thermal atomic layer deposition of Co on Co(0001) from CoCl₂ and Si₂H₆, with CoCl₂ dosed first (doses: 10 Pa for 2 s then 100 Pa for 10 s, with 5 s purges) was studied in a mean-field microkinetic model on r²SCAN+rVV10//rev-vdW-DF2 (worse than guessing on published processes) (remark: this model missed its lab check; growth may be false or begin too cold, as the functionals may put it too far downhill; some by-products' volatility is assumed; self-limited growth, with solid CoSi favoured), where its net growth per cycle of cobalt at a deposition temperature of 100 °C equals 22 atoms/nm².
Within a mean-field microkinetic model on rev-vdW-DF2 (worse than guessing on published processes), thermally activated atomic layer deposition of CoSi₂ on (110)-oriented, Co/Si-terminated CoSi₂ via alternating pulses of Co(acac)3 (first) and SiH₃Cl (second) (doses: 10 Pa for 2 s then 100 Pa for 10 s, with 5 s purges, acac: acetylacetonate) (remark: this model missed its lab check; the model has no sink for the precursor's carbon, so any that stays limits growth; saturation is unsure, as dense layers rebuild the surface; no growth of CoSi2, with solid C favoured; that may be false, as this functional puts deposition too far uphill; not yet steady) is found to have a net growth per cycle of cobalt at a deposition temperature of 100 °C of 0.00 atoms/nm² and a net growth per cycle of silicon at a deposition temperature of 100 °C of 0.00 atoms/nm².